We ran BLYP on a (100) surface slab of IrLaSn3 (about 10 Å thick (on the ordered crystal's own axes), with Ge for the outermost Sn) and found that its density of states within about 0.2 eV of the Fermi level is 0.541 states/eV per atom.

When the (110) face of CaLa4Zn5 (space group P4/mmm, #123) (10.4 Å film) is calculated with r2SCAN+rVV10, the density of states within about 0.2 eV of the Fermi level is 0.721 states/eV per atom.

When the (100) face of AlGa3N6Sc2 (space group C2/m, #12) (4.5 Å film) is calculated with mBEEF, the electron affinity is 2.98 eV.

When the (110) face of N2S2Sr5 (space group C2/m, #12) (13.4 Å film) is calculated with HISS, the electron affinity is 1.98 eV.

We ran r2SCAN meta-GGA on RuAsSe (space group P21/c) and found that its lattice constant a is 6.103 Å, its lattice constant b is 6.088 Å, its lattice constant c is 6.172 Å, its density is 7.991 g/cm³, its mean distance to the nearest neighbour is 2.448 Å and its β of the conventional cell is 112.5 °. In the lab, RuAsSe (P21/c) shows a density of 8.11 g/cm³ (arsenopyrite type, 298 K, X-ray density).

When BaGa6Ir (space group P4/mmm, #123) is calculated with r2SCAN meta-GGA, the density of states within about 0.4 eV of the Fermi level is 0.376 states/eV per atom.

When the (100) surface of AgAl3 (space group P4/nmm) (8.6 Å film) is calculated with HISS (remark: doubtful: it includes the strain energy of another functional's geometry), the surface energy is 1.02 J/m2.

We ran DFT-LDA on a substitutional Sb impurity at the Sn site in GeSe3Sn (space group P-31m, #162) (1 in 6) (remark: doubtful: the cells may differ in a second way, such as a distortion that only some of them made, so their differences needn't come from the stated change) and found that its density of states within about 0.4 eV of the Fermi level is 0.315 states/eV per atom.

We ran LMBJ on a substitutional Si impurity at the As site in AsCs2PSr2 (space group P4mm, #99) (12.5% Si) (remark: doubtful: differences from other cells or methods may come from unequal k-meshes, smearings or other settings) and found that its largest spin moment on one atom is 0.174 μB.

When Ga2Ti2W (space group P4/mbm, #127) is calculated with r2SCAN meta-GGA, the density of states within about 0.4 eV of the Fermi level is 0.584 states/eV per atom.

When Ag3Al2B2NaS8 (space group C2, #5) is calculated with DFT (PBEsol), the hole mass (harmonic mean over directions) is 1.187 m_e and the median energy of the optical transitions is 5.835 eV.

We ran DFT (PBEsol) on Mg substituting for In in CaInGaF6 (space group P312) (16.7% Mg) and found that its lattice constant a is 5.657 Å, its lattice constant c is 5.224 Å, its mean distance from the doped site to its 6 nearest neighbours is 2.182 Å and its change in volume per atom is -6.895 %.

We ran HSE06+D3(BJ) on neutral Li in an interstitial position in AsITe (space group C2/m, #12) (36-atom cell) and found that its calculated widest gap near the Fermi level is 0.886 eV and its calculated gap between filled and empty levels is 0.000 eV.

We ran SevenNet-l3i5 (machine-learned potential) on GdRhSi (space group Pnma) and found that its formation energy is -1.03 eV/atom.

We ran HSE06 hybrid DFT on the neutral Sc vacancy (site 1 of 3) in S7Sc5 (space group C2/m, #12) (36-atom cell) and found that its density of states within about 0.4 eV of the Fermi level is 0.001 states/eV per atom.

When the neutral F vacancy in FO4VZr (space group C2/m, #12) (28-atom cell) is calculated with MS-B86bl, the net spin moment of the cell is 1 μB and the largest spin moment on one atom is 0.411 μB.